First-principles data

a Ga dangling bond (backed by three N) with Ge in place of the Ga near the interface of Al2SiO5 on GaN(0001), 0.8 Å into the GaN from interface 1, the Ga face, (0001), of GaN against Al2SiO5 | DFT-HSE06 (remark: one site in one model; a hybrid's energy for a metal is a doubtful reference; not checked against measurements) | passivation reaction energy (negative if exothermic) exchanging atoms with Ge and α-Ga (Fermi level at mid-gap of GaN): 1.35 eV